Within DFT-PBEsol, C1 F1 Sr1 (C2/m) is found to have a calculated minimum direct energy gap of 3.644 eV. Within DFT-HSE06, Ba1 Na2 P2 (I4/mmm) is found to have a mass density of 3.304 g/cm3, a mean NN distance of 2.758 Å, a lattice constant a of 4.575 Å, a lattice parameter c of 11.78 Å and an average nearest-neighbor distance at the 4-coordinate Na site of 2.918 Å. Within DFT-PBEsol, Cu1 Hf1 La1 S4 (Imma) (remark: without LO-TO splitting) is found to have a top zone-centre optical mode of 342 1/cm. Fe1 Ir7 (Fm-3m) (at 20 GPa) was studied in DFT-HSE06 (remark: not the ground state), where its magnetization M equals 0.58 μB/atom. Au1 Cl1 Cs2 (Cmcm) was studied in DFT (LDA), where its volume equals 36.6 A^3/atom. Ti3Si (Cmcm) was studied in DFT-r2SCAN, where its density of states within about 0.2 eV of the Fermi energy equals 0.853 states/eV per atom. lanthanum disulfide (C2/m) was studied in DFT-r2SCAN, where its lowest ω_opt(Γ) (< 0 if imaginary) equals 70.62 1/cm, its average ε_∞ equals 6.370 and its static refractive index n(0) averaged over directions equals 2.524. Within rVV10, vanadium ditelluride (P-3m1) (+1.2% shear strain between [1-100] and [0001]) is found to have a lowest ω_opt(Γ) (< 0 if imaginary) of 97.46 1/cm.